PBEsol predicts that Mn substituting for Al at the Σ11 (113)[1-10] symmetric tilt grain boundary in L12 Al3Sc (1.81 solute atoms per nm²) has a magnetic moment at the Mn solute site of 3.16 Bohr magnetons.
r2SCAN on HSE06 geometries predicts that vanadium replacing silicon adjacent to a carbon interstitial in 4H-silicon carbide (P6₃mc) (4H polytype, charge +1, spin 1, on the quasi-cubic site of Si, about C3v symmetry, nucleus: Si with 4 C at 1.85 to 1.96 Å and 1 V at 2.58 Å, 2.58 Å from the atom with the most spin, mean of 3 alike) (remark: the ground state is unsure) has an atomic spin population (Voronoi partitioning) of 0.021 electrons.
r2SCAN with semicore states gives an In atom (bonded to 5 O at 2.12 to 2.25 Å) in amorphous oxide with a metal composition of In:Ga:Zn = 2:1:2 (pristine structure from quench run 5) (remark: such values missed their lab check, which had only other elements; a learned potential made the glass) a ¹¹⁵In NQCC (C_Q) of -164 MHz.
HSE06 gives Mg_{Sn} in rutile tin dioxide (P4₂/mnm) (spin-polarized, total moment 3 μB at charge state +1 and 2 μB at charge state 0) (remark: the same atoms are lower as another defect; the spin is unsure) a transition level ε(+1/0) measured from the VBM of 0.42 eV and a transition level ε(+1/0) measured down from the CBM of 2.44 eV.
r2SCAN ΔSCF on r2SCAN+rVV10 geometries gives a C atom (in C8H10O2Ru; bonded to O and Ru, and to 3 Ta of the surface; one of 2 alike) of the adsorbed product of the step Ru(dmbd)(CO)3 → Ru(dmbd)(CO)2* + CO* (dmbd = 2,3-dimethylbutadiene) on bare Ta(110) surface (surface concentration Γ = 0.81 nm⁻²) (remark: not checked against measurements; the product may have lower forms) an initial-state part of the C 1s shift (relative to C bonded to O and Ru in gaseous Ru(dmbd)(CO)3, after adding the adsorbate-free surface's work function) of -0.27 eV.
ωB97M-V/C-PCM//B3LYP-D4 predicts that the aqueous oxidation of the Ge-Si bond of Ge(OH)-Si at a corner of a ten-atom cage cut from silicon and capped with H, as on a (111) face, with Si elsewhere (a cluster model of SiGe) by H2O2 (3 additional explicit water molecules, 1 M etchant, stepwise oxidation) (remark: this method missed its lab check) has a Gibbs free energy of the product complex relative to the separated reactants at 25 °C of -408.4 kJ mol⁻¹.
r²SCAN gives Ga_{C} in TaC (tantalum carbide) (Fm-3m) (rich limits from the elemental reference phases or the onset of spontaneous vacancy formation, neglecting secondary compound phases) (remark: not checked against measurements) a heat of solution of bulk gallium at the Ta-rich limit of 4.02 eV and a heat of solution of bulk gallium at the C-rich limit of 4.65 eV.
r²SCAN gives the recoil ejection of HfCl3 from the surface of initially bare amorphous HfO2, then modified (O replaced by 2 Cl: 5.0 per nm²) (kick along the outward normal to the group HfCl3 as a whole, which has 1 Hf-O and 2 Hf-Cl bonds to the surface and whose Hf lies 1.94 Å below the highest atom, 1.19 nm² cell at 0 K) (remark: not checked against measurements; a learned potential made the glass) an unrelaxed binding energy of HfCl₃ (cost of removal as a neutral unit, all atoms fixed) of 6.78 eV.